Computed values

Ni2Si (Pnma), Ni migration by the vacancy mechanism, self-diffusion, axes b < a < c by PBEsol on r2SCAN geometries (remark: not checked against measurements; activation energies built on it missed their lab check) → migration barrier (within the (100) plane) 1.10 eV, upper bound on the migration barrier (in all three dimensions) 1.47 eV
amorphous In-Ga-O with In:Ga = 2:1, O atom (of a hydroxyl; neighbours In at 2.18 Å (which has 6 O), Ga at 2.24 Å (6 O), In at 2.25 Å (6 O); H at 0.979 Å; 0.98 Å from the defect) at interstitial H (charge +1; as a hydroxyl; nearest metals Ga at 2.6 Å, In at 2.7 Å, In at 2.8 Å, In at 2.8 Å and Ga at 3.1 Å) by r2SCAN with a full core hole (remark: such values missed their lab check; a learned potential made the glass) → shift of the onset of the O K-edge absorption (relative to the same atom without the defect) 2.38 eV, shift of the centroid of the O K-edge absorption (relative to the same atom without the defect) 0.81 eV
pristine (111) facet of Ni, ordered monolayer of the alcohol C8H18O (R-OH → RO* + ½ H2, R = octyl), packing density 5.5 molecules/nm², 2 per supercell by r2SCAN+rVV10 on rev-vdW-DF2 geometries (remark: not checked against measurements; uncertain by about 0.2 μB) → change in the ferromagnetic slab's spin moment on coating -0.1 μB per molecule
α-quartz GeO2 (P3121), Pb on Ge's site by G0W0 from r2SCAN + r2SCAN relaxation energies (remark: spin-orbit coupling matters here, and is left out; the host's gap may be too narrow; not converged with the cell's size; not checked against measurements) → transition level above valence band (0/-2) 4.78 eV
C (Fd-3m), Re on C's site, charge +1, 2 unpaired electrons, no free-carrier scattering, 1e20 defects/cm³ by r2SCAN + T-matrix and Boltzmann transport (remark: this method missed its lab check on dopants that give free carriers; leaves out scattering by the defect's spin or reorientation) → lattice thermal conductivity at 300 K (free paths limited by boundaries to 20 nm) 60.8 W/(m K), lattice thermal conductivity at 300 K (free paths limited by boundaries to 100 nm) 158 W/(m K), lattice thermal conductivity at 300 K (free paths limited by boundaries to 1000 nm) 280 W/(m K)
Si dangling bond with N_3 back-bonding and an added H, near the Si<sub>3</sub>N<sub>4</sub>-on-GaN(1-100) interface, at a depth of 4.5 Å in amorphous Si<sub>3</sub>N<sub>4</sub> from interface 1 by HISS (remark: one site in one model; a lower structure may be missing; the same calculation in HSE06 missed its lab check) → transition level above valence band of GaN (+1/0) 1.16 eV
extra S atom at the dangling bond of a C atom bound to three Si atoms near the interface of SiO<sub>2</sub> on the (0001) and (000-1) faces of 4H-SiC, interface 2 (SiO<sub>2</sub> on the carbon face, (000-1), of 4H-SiC), 0.9 Å into the 4H-SiC by DFT-HSE06 (remark: one site in one model; the site was built around H, so may be tight; a lower structure may be missing; its depth differs with its charge; not checked against measurements) → binding energy (positive if bound) relative to a free S atom (charge +1 before and after) 3.14 eV, binding energy (positive if bound) relative to a free S atom (charge 0 before and after) 2.41 eV, binding energy (positive if bound) relative to a free S atom (Fermi level at the VBM of 4H-SiC) 3.00 eV, binding energy (positive if bound) relative to a free S atom (Fermi level at mid-gap of 4H-SiC) 2.41 eV
the reaction Ni(CH2CHCH2)(Cp)* → Ni(cyclo[CCHCHCHCH])(CH2CHCH2)* + H* on Al-terminated NiAl(100) by RPBE//rev-vdW-DF2 → activation barrier from the adsorbed reactant 1.18 eV, energy of the transition state relative to the gas-phase reactant -0.74 eV